CHOH adsorbed at Ru(10-15) with 2.4 nm⁻² of pre-adsorbed Me-amd, 1.69 nm² cell, Me-amd: N,N'-dimethylacetamidinate
functional: r2SCAN+rVV10//rev-vdW-DF2
remark: the same calculation in rev-vdW-DF2 missed its lab check on clean surfaces; the clean surface's cell may differ in width
ΔΔE_ads vs. clean surface (positive = weaker binding): 0.08 eV